Simulation summary

With rev-vdW-DF2, we obtain for the band of the bend of OH bonded to Si (mixed with the Si-O stretch of OH bonded to Si; motion of the slab's own bonds; one mode per cell) at the reacting site after the step Hf-O-H* + SiMe3(NMe2) → Hf-O-SiMe3* + HNMe2 (earlier: HfCl4 binds at O-H and loses Cl as HCl, then H2O replaces the grafted group's Cl with OH, releasing HCl (three times)) on α-cristobalite SiO2(101) slab bearing 4.9 single silanols (≡Si-OH) per square nanometer of surface (simulation cell of 1.6 nm²) (remark: such values missed their lab check in r2SCAN+rVV10; another conformer than in r2SCAN+rVV10; the product may have lower forms) a harmonic vibrational frequency of 1039 cm-1.

Calculations on the [Cu(C2H3O2)3(H2O)2]⁻ anion in water (square pyramidal, doublet, ligand bound by 3 carboxyl O; ligand, in any protonation state: acetate) with B3LYP-D4/C-PCM with no outer waters yield a highest vibrational wavenumber in the harmonic approximation of 3812 cm-1.

With HSE06 ΔSCF on r2SCAN geometries, we obtain for a Hf_{Y}-V_{O} pair in bixbyite yttrium oxide (charge -1, on the Y site with 6 O at 2.25 to 2.33 Å, atom: Y with 5 O at 2.26 to 2.33 Å, 2.3 Å from the defect) (remark: such values missed their lab check, which had only other elements; less sure, as charge may have moved towards the hole) an Y 3d XPS chemical shift vs. the equivalent site in the defect-free crystal of -1.00 eV and an Y 3d XPS chemical shift vs. the mean of all yttrium sites in the defect-free crystal of -0.92 eV.

Calculations on an O atom (bonded to 2 In and 2 Ga; 3.54 Å from the defect) at an O vacancy (charge 0; the missing O was bonded to 1 In and 2 Ga; nearest metals Ga at 1.4 Å, In at 1.7 Å, Ga at 2.6 Å, Ga at 3.5 Å and Ga at 3.5 Å) in indium gallium oxide (amorphous, 1 In per 5 Ga) with DFT (r2SCAN) (remark: such values missed their lab check; a learned potential made the glass; includes a lasting rearrangement of the glass) yield a ¹⁷O QCC (C_Q) of 3.66 MHz and an EFG asymmetry parameter η of 0.13.

With r2SCAN+rVV10, we obtain for an F atom (bonded to Al of the surface) of reacted SF4 (split into F3S (on O) and F (on Al)) on bare α-Al2O3(0001) (coverage 0.73 per nm²) (remark: other products may be lower) a d(F–Al_surf) of 1.70 Å and a height relative to the topmost heavy atom of the surface before adsorption of 2.1 Å.

With rev-vdW-DF2, we obtain for Rh(EtCp)(cod) adsorbed on Rh(211) precovered with 1.1 (EtCp) per nm² (1.78 nm² cell, cod: 1,5-cyclooctadiene) (remark: an adsorbate's ring lies on the surface, and has nearly left its metal) a shortest Rh(adsorbate)–Rh(surface) bond length of 2.65 Å, a shortest interfacial C–Rh bond, adsorbate C to surface Rh of 2.15 Å, a maximum C-C bond length within the adsorbate of 1.54 Å and a r_max(Rh–C), adsorbate-internal bonds of 2.19 Å.

Calculations on a Si_{Hf}-Ta_{Hf} pair in HZO in Pc (polar orthorhombic phase, Hf and Zr in alternate (001) planes, charge 0, spin 1/2, about C1 symmetry, nucleus: Ta with 7 O at 1.95 to 2.39 Å, part of the defect and with the most spin) with hybrid DFT (HSE06) (remark: this charge is never the stable one) yield a net unpaired spin inside the atomic Voronoi polyhedron of 0.679 electrons, an integrated s spin density inside the atomic PAW sphere of 0.080 electrons, a p-projected spin magnetization within the atom's PAW sphere of 0.001 electrons, an atomic d spin population ρd (PAW sphere) of 0.675 electrons and a f-orbital spin population in the atom's PAW sphere of 0.001 electrons.

Calculations on amorphous Cu2Al3 (melt-quenched, atoms at rest) with LDA + Kubo-Greenwood on PBEsol geometries (remark: the same calculation in r2SCAN missed its lab check on glasses; a learned potential made the glass) yield a resistivity at 0 K of 52.9 micro-ohm cm.

With r2SCAN on r2SCAN+rVV10 geometries, we obtain for a Mo atom (in ClMoO2; bonded to 2 O and Cl, and to O of the surface) of reacted MoO2Cl2 (split into ClHMoO3 (with OH from the slab, with no bond to the surface) and Cl (on Zn)) on hydroxylated wurtzite ZnO(10-10) with 3.0 on-top OH, 3.0 μ-OH and 3.0 H2O per square nanometre (surface coverage 0.75 nm⁻²) (remark: other products may be lower; less sure, as electrons probably drifted into a level that the hole pulls down) a net Bader charge of the core-ionized molybdenum atom, core-hole charge included of 2.24 e and a Bader electrons gained by the adsorbate upon core-hole creation (overestimates the charge transfer) of 0.56.

With hybrid DFT (HSE06), we obtain for the Re_{Ga} defect in gallium nitride (charge +1, spin 1/2, about Cs symmetry, nucleus: Ga with 4 N at 1.93 to 1.97 Å, 3.15 Å from the atom with the most spin) a net unpaired spin inside the atomic Voronoi polyhedron of 0.000 electrons.

With RPBE//rev-vdW-DF2, we obtain for the reaction Al(CH2CHCH2)I2* → AlI2* + CH2CHCH2* on Al-terminated Ni2Al3(10-11) (remark: this method puts whole depositions too far uphill) an energy change of the surface reaction, each species adsorbed on its own of -0.32 eV.

Calculations on a Ga vacancy near the interface of pseudomorphic Al0.25Ga0.75N on GaN(0001) (6.2 Å into the GaN from interface 1, the Ga face, (0001), of GaN against Al0.25Ga0.75N, at a site bonded to 4 N) with hybrid DFT (HSE06) (remark: one site in one model; the defect moves or rebonds away from this site) yield a net spin moment, q = +2 of 1 μB, a shortest N-N distance across the vacancy in charge state +2 of 1.42 Å and a max. Hirshfeld spin per atom (N, q = +2) of 0.42 μB.

With DFT (r2SCAN), we obtain for TiN(001)/a-Ta2O5/TiN(001) stack with 5.2 excess O nm⁻² and an interstitial H (interface 1, 3.3 Å on the electrode side, density per area 8.6×10¹³ cm⁻²) (remark: one site in one model) a nearest-neighbor distance of the H atom, to Ti of 1.780 Å and a qB(H), the net Bader charge of -0.39 e.

Calculations on an In atom (bonded to 5 O; 2.36 Å from the defect) at an O vacancy holding two H (charge +2; as one H on metal and a hydroxyl; the missing O was bonded to 3 In and 1 Zn; nearest metals In at 2.1 Å, In at 2.2 Å, Zn at 2.7 Å, In at 2.7 Å and Zn at 2.9 Å) in amorphous In-Ga-Zn-O (In:Ga:Zn = 3:1:1) with HSE06 on r2SCAN geometries (remark: such values missed their lab check, which had only other elements; a learned potential made the glass) yield a ¹¹⁵In quadrupole coupling C_Q (eQV_zz/h) of -293 MHz.

Calculations on Zn diffusion along the (21-31) twin boundary in hcp Ru with DFT (PBEsol) (remark: the same calculation in r2SCAN missed its lab check) yield a total activation energy for diffusion along [-12-1-3] of 2.63 eV, an activation energy including any defect formation (in the plane, perpendicular to [-12-1-3]) of 3.07 eV, an activation energy in the easiest direction minus the bulk value of -2.35 eV and a difference between grain-boundary and bulk activation energies plus segregation energy (lowest-barrier direction) of -3.03 eV.

Calculations on an O_{F}-Y_{Ca} pair in α-calcium fluoride (Cs geometry, charge q = +1) with PBEsol at r2SCAN's lattice yield a length of the defect's O-Y bond of 2.277 Å.

With harmonic transition-state theory on rev-vdW-DF2, we obtain for the Al(CH3)2Cl* + RuCl4* → Al(CH3)2Cl2* + RuCl3* step on the (110) surface of RuAl with mixed Al/Ru termination (remark: this method missed its lab check on barriers; close to its periodic image, so may depend on the cell's size; only an estimate, as no saddle converged; further bonds break past the saddle) a log10(kf/s⁻¹) at 200 °C, per site at unit coverages of -2.6, a log10(kf/s⁻¹) at 300 °C, per site at unit coverages of 0.1 and a log10(kf/s⁻¹) at 400 °C, per site at unit coverages of 2.0.

With rev-vdW-DF2, we obtain for the elementary step CCCC(CF3)O* → CCCC(CF2)O* + F* on the Al/Cu-terminated θ-CuAl2(101) surface (remark: the surface itself rearranges) a breaking C-F bond distance at the TS of 1.61 Å, a modulus of the imaginary harmonic frequency of the transition structure on a rigid slab of 399 cm-1, a q_ads(TS), net Bader charge of -2.50 e and a zero-point energy contribution to the forward activation barrier of -0.06 eV.

Calculations on the recoil ejection of C from the surface of 4H-SiC(0001), with one OH on each top Si atom (C atom 2.67 Å below the topmost atom, with 4 C-Si bonds to the surface, recoil along the outward surface normal, 0.98 nm² cell, 0 K) with RPBE on r2SCAN geometries (remark: not checked against measurements) yield an energy cost of removing a neutral carbon atom with all atomic positions fixed of 12.66 eV.

Calculations on a C atom (bonded to 3 C, and to Mo of the surface) of intact adsorbed Pt(MeCp)Me3 on clean Mo(110) surface (surface coverage 0.89 nm⁻²) with r2SCAN+rVV10 (remark: partly dissociated, with a bond stretched by over 18%) yield a shortest C-C bond distance of 1.44 Å, a length of the longest carbon–carbon bond of 1.50 Å, a d(C–Mo_surf) of 2.67 Å and a height relative to the topmost heavy atom of the surface before adsorption of 2.3 Å.

Calculations on HfO2:(La,P) in the polar Pca2₁ phase, on 6.25% and 6.25% of cation sites respectively (zero stress, one Hf28La2P2O64 special quasirandom structure (SQS)) with DFT (r2SCAN) (remark: not checked against measurements; the polar phase is strongly distorted) yield an a-axis lattice constant of 5.308 Å, a b lattice parameter of 5.092 Å and a unit-cell edge c of 5.134 Å.

Calculations on F hopping between interstitial positions in hexagonal molybdenum phosphide in P-6m2 (in the direction of most rapid transport, [001]) with RPBE + harmonic transition-state theory on rescaled r2SCAN geometries and vibrations (remark: not checked against measurements) yield a log10 diffusivity (m²/s, T = 100 °C) of -34.9, a log10 diffusivity (m²/s, T = 400 °C) of -21.7, a log10 diffusivity (m²/s, T = 800 °C) of -15.7, a diffusion activation energy Q (from the slope of the Arrhenius plot at 400 °C) of 2.18 eV and a log10 D0 (D0 in m²/s, T = 400 °C) of -5.4.

Calculations on the ligand transfer F* + Hhfac → hfac* + HF, which hands hfac to the added Al atom (originally bonded to 5 F) on α-AlF3(01-12) carrying one AlF3 adspecies (cell area 1.92 nm²) with ωB97M-V//r2SCAN+rVV10 (remark: not checked against measurements; the product has a lower form) yield a ΔE (separated reactants → separated products) of 0.51 eV and an E_des of the gaseous product of 0.33 eV.

Calculations on a Ta_{Ge}-V_{Ge} pair in rutile germanium dioxide (ground-state configuration along the migration path) with DFT (PBEsol) (remark: not checked against measurements) yield a lowest principal value of the elastic dipole tensor for q = -3, EF = E_VBM (positive = expansive) of 10.7 eV, an intermediate principal double-force moment of the defect (elastic dipole, positive = expansive), charge -3, Fermi level at the top of the valence band of 20.6 eV and a P1 in the -3 charge state for EF = Ev (elastic dipole principal values ordered P1 ≥ P2 ≥ P3, positive for dilatation of the crystal) of 23.2 eV.

Calculations on the oxidation of the Si–H bond in the SiGe cluster model Si(GeH3)F2–H by HO2⁻ in water (stepwise oxidation mechanism, 3 additional explicit waters, etchant concentration 1 mol/L) with ωB97M-V/C-PCM//B3LYP-D4 (remark: this method missed its lab check; probably too high, as this functional overestimates saddles with a long O-O bond) yield a Gibbs free energy barrier at 25 °C (largest rise from the reactants or any preceding minimum, including off-path minima) of 85.9 kJ/mol and a base-10 logarithm of the per-bond Eyring rate in s⁻¹ at 25 °C and an etchant concentration of 1 mol L⁻¹ of -2.3.

With B2GP-PLYP-D3(BJ)//ωB97X-D3(BJ), we obtain for the gas-phase DEA channel Fe(CO)4(N2) + e⁻ → Fe(CO)4⁻ + N2 (remark: not checked against measurements; the double hybrid and the other functionals disagree; spin-contaminated) a thermochemical threshold Eth(0 K) of -0.13 eV.

Calculations on a Ga atom (bonded to 5 O; 3.53 Å from the defect) at an O vacancy holding one H (charge +1; as H on metal; the missing O was bonded to 2 In and 2 Zn; nearest metals In at 1.9 Å, Zn at 2.0 Å, Zn at 2.4 Å, In at 2.6 Å and Ga at 3.5 Å) in amorphous In-Ga-Zn-O (In:Ga:Zn = 5:1:3) with DFT (r2SCAN) (remark: such values missed their lab check; a learned potential made the glass; the sign means little, as η is near 1) yield a C_Q(⁷¹Ga) of -11.9 MHz and an EFG asymmetry parameter η of 0.97.

With DFT (r2SCAN), we obtain for bulk GaP (F-43m) in which Be substitutes for 6.25% of the Ga (N_Be = 1.5×10²¹ cm⁻³) (neutral dopants on a regular lattice, r2SCAN cell of the dopant-free crystal, SOC off) (remark: not checked against measurements) a ratio of free-hole concentration to dopant concentration of 1.

With r2SCAN+rVV10, we obtain for the band of the symmetric N-H stretch of NH2 bonded to two Hf (2 modes per cell) at the reacting site before the step N-H* + MoO2Cl2 → N-MoO2Cl* + HCl on aminated monoclinic HfO2(001) with 3.8 bridging NH2 and 3.8 bridging OH per nm² (simulation cell of 1.1 nm²) (remark: not checked against measurements) a surface-normal component of the infrared intensity per cell of 2.9 km/mol.

Calculations on the band of the S-H stretch of SH bonded to Zn (one mode per cell) at the reacting site before the step S-H* + MoO2Cl2 → S-MoO2Cl* + HCl on one-third dissociated H2S monolayer on zinc-blende ZnS(110) (one molecule per surface Zn, fragments SH and H) (simulation cell of 1.2 nm²) with r2SCAN+rVV10 yield a harmonic vibrational frequency of 2650 cm-1, a ν_anh (Morse estimate) of 2543 cm-1 and a vibrational wavenumber in the harmonic approximation with hydrogen exchanged for deuterium of 1902 cm-1.

With HSE06-D3(BJ)//r2SCAN+rVV10, we obtain for the reaction Si-H* + ZrI4 → Si-ZrI3* + HI (ligand exchange on a hydrogen-ended surface) on H-terminated Si(100)-(2×1) with one H per dimer atom (simulation cell of area 1.18 nm²) (remark: its k-points omit Γ, so the gap may be too wide) a vacuum-aligned lowest empty level of the slab after reaction and purge of any gaseous product of -3.79 eV.

With optB88-vdW//rev-vdW-DF2, we obtain for an adlayer of atomic H on Ir(100) (1.19 nm² cell) an average formation energy per adsorbate with respect to H2 gas, 0.8 adsorbates/nm² of -0.60 eV, an average formation energy per adsorbate with respect to H2 gas, 2.5 adsorbates/nm² of -0.60 eV, an average formation energy per adsorbate with respect to H2 gas, 5.0 adsorbates/nm² of -0.61 eV, an average formation energy per adsorbate with respect to H2 gas, 7.6 adsorbates/nm² of -0.61 eV, an average formation energy per adsorbate with respect to H2 gas, 10.1 adsorbates/nm² of -0.62 eV and an average formation energy per adsorbate with respect to H2 gas, 13.4 adsorbates/nm² of -0.63 eV.